Calculations on MnCu5Zn6 intermetallic (Immm) with r2SCAN yield a mean Bader basin volume (Mn) of 12.2 Å³, a mean Bader basin volume (Cu) of 12.9 Å³ and a mean Bader basin volume (Zn) of 12.7 Å³. With r2SCAN, we obtain for Hf2ZrAu6 intermetallic (C2/m) a mean Bader basin volume (Hf) of 13.3 Å³, a mean Bader basin volume (Zr) of 13.1 Å³ and a mean Bader basin volume (Au) of 21.5 Å³. Calculations on CrV2Te2Se4 (Pc) with r2SCAN+rVV10 yield a mean Bader basin volume (Cr) of 11.9 Å³, a mean Bader basin volume (V) of 10.1 Å³, a mean Bader basin volume (Te) of 30.4 Å³ and a mean Bader basin volume (Se) of 26.7 Å³. With r2SCAN+rVV10, we obtain for C12H12N2O8S (P-1) a mean Bader basin volume (C) of 9.1 Å³, a mean Bader basin volume (H) of 4.1 Å³, a mean Bader basin volume (O) of 17.0 Å³, a mean Bader basin volume (N) of 12.8 Å³ and a mean Bader basin volume (S) of 3.6 Å³. Calculations on C6H6N10O8 (P-1) with r2SCAN+rVV10 yield a mean Bader basin volume (C) of 7.1 Å³, a mean Bader basin volume (H) of 2.9 Å³, a mean Bader basin volume (O) of 15.3 Å³ and a mean Bader basin volume (N) of 10.8 Å³. With r2SCAN, we obtain for ZrNiPdGa intermetallic (F-43m) a mean Bader basin volume (Zr) of 12.9 Å³, a mean Bader basin volume (Ni) of 14.9 Å³, a mean Bader basin volume (Pd) of 18.6 Å³ and a mean Bader basin volume (Ga) of 14.8 Å³. With r2SCAN, we obtain for ZrMn2Si2 (I4/mmm) a mean Bader basin volume (Zr) of 14.1 Å³, a mean Bader basin volume (Mn) of 12.2 Å³ and a mean Bader basin volume (Si) of 17.0 Å³. Calculations on Ca2La6CoRu intermetallic (Fm-3m) with r2SCAN yield a mean Bader basin volume (Ca) of 29.3 Å³, a mean Bader basin volume (La) of 38.8 Å³, a mean Bader basin volume (Co) of 27.8 Å³ and a mean Bader basin volume (Ru) of 33.4 Å³.